Calculations on the neutral tantalum vacancy in Nb3Ru5Ta2 in P2/m (30-atom cell) with r2SCAN yield a mean radial displacement of the defect's first coordination shell (positive outward) of 0.034 angstrom and a maximum host-atom displacement Δr_max of 0.350 angstrom.
Calculations on the neutral sodium vacancy (site 2 of 2) in Cl6LiNa2Tl in R3 (40-atom cell) with r2SCAN yield a mean radial displacement of the defect's first coordination shell (positive outward) of 0.009 angstrom and a maximum host-atom displacement Δr_max of 0.292 angstrom.
Calculations on a neutral P-on-Mo antisite (next to 5 As and 3 P) in Mo4P3As5 in Cm (36-atom cell) with r2SCAN yield a mean radial displacement of the defect's first coordination shell (positive outward) of 0.067 angstrom and a maximum host-atom displacement Δr_max of 0.191 angstrom.
With r2SCAN, we obtain for the neutral cadmium vacancy (site 1 of 2) in Cd2S5Zn3 in Cm (30-atom cell) a mean radial displacement of the defect's first coordination shell (positive outward) of -0.130 angstrom and a maximum host-atom displacement Δr_max of 0.218 angstrom.